Calculated properties

- C5 Nb1 Zr5 in C2/m, #12, (100) slab, 14.7 Å thick layer: DFT (PBEsol) density of states within about 0.2 eV of the Fermi level 0.405 states/eV per atom
- LaNi2Ga, (10-10) film, about 11 Å thick (on the ordered crystal's own axes), with Lu for the outermost La: vdW-DF2 density of states within about 0.2 eV of the Fermi level 0.802 states/eV per atom
- TaNb2C2 in R-3m, (11-20) surface, 9.4 Å film: DFT (PBEsol) density of states within about 0.2 eV of the Fermi level 0.613 states/eV per atom
- LiTl in Pm-3m, (110) surface, 16.9 Å film: mBEEF density of states within about 0.2 eV of the Fermi level 0.330 states/eV per atom
- In3 Sc2 Sr1 in P4/mmm, #123, (101) slab, 10.4 Å thick layer: DFT (PBEsol) density of states within about 0.2 eV of the Fermi level 0.787 states/eV per atom
- Al5 Au1 La1 Pt1 in Imm2, #44, (100) slab, 8.3 Å thick layer: vdW-DF-cx (remark: doubtful) density of states within about 0.2 eV of the Fermi level 0.432 states/eV per atom
- In2 Pd1 in Fm-3m, #225, (111) slab, 7.3 Å thick layer: HISS (remark: doubtful) density of states within about 0.2 eV of the Fermi level 0.381 states/eV per atom
- Bi2 Mg6 Rh1 in P-62m, #189, (10-10) slab, 14.0 Å thick layer: optB88-vdW density of states within about 0.2 eV of the Fermi level 0.235 states/eV per atom
- Si2 V1 Zr2 in P4/mbm, #127, (100) slab, 13.3 Å thick layer: DFT (r2SCAN) density of states within about 0.2 eV of the Fermi level 0.518 states/eV per atom, spin polarisation near the Fermi level -51.33 %, largest spin moment on one atom 2.273 μB
- Y5Ag in P4/mmm, (101) surface, 13.6 Å film: r²SCAN+rVV10 density of states within about 0.2 eV of the Fermi level 1.522 states/eV per atom
- Zr2PbC in P63/mmc, (11-20) surface, 6.7 Å film: vdW-DF density of states within about 0.2 eV of the Fermi level 0.721 states/eV per atom
- ThCr2Si2-type BaRu2As2 in I4/mmm, #139, (101) slab, 7.8 Å thick layer: rev-vdW-DF2 density of states within about 0.2 eV of the Fermi level 1.016 states/eV per atom